Crystal	Case	Method	Remark	Result
Zn_Hf near the a-HfO$_2$/a-In$_3$GaZn$_2$O$_8$ interface	layer: amorphous HfO$_2$, distance from interface 2: 5.8 Å, bonded atoms: 6 O	HISS	one site in one model; the same calculation in HSE06 missed its lab check	Fermi level above the amorphous In$_3$GaZn$_2$O$_8$ VBM at which charge states 0 and -2 have equal formation energy 1.76 eV
oxygen vacancy near the a-Al$_2$O$_3$/a-In$_3$GaZn$_2$O$_8$ interface	d = 0.1 Å from interface 1 into a-In$_3$GaZn$_2$O$_8$, first shell 1 Al / 1 Ga / 1 In	HISS	one site in one model; one charge is only metastable; a lower structure may be missing; the same calculation in HSE06 missed its lab check	Fermi level above the amorphous In$_3$GaZn$_2$O$_8$ VBM at which charge states +2 and +1 have equal formation energy 4.36 eV